DFT results

WMoS4 (P-6m2) (-1% uniaxial strain along [11-20]) was studied in PBE+D3(BJ) (remark: doubtful), where its mean electron effective mass equals 0.54 m_e.
Within PBE, HfZr3S8 (Amm2) is found to have a mean electron effective mass of 0.19 m_e.
wurtzite cadmium(II) sulfide (P63mc) (+2.25% shear strain between [11-20] and [0001]) was studied in PBE+D3(BJ), where its mean electron effective mass equals 0.12 m_e. Experimentally, unstrained CdS (P63mc) has an electron mass of 0.2 m_e (at Γ).
Ti2Pt2GeSi (R3m) was studied in PW91, where its mean electron effective mass equals 0.54 m_e.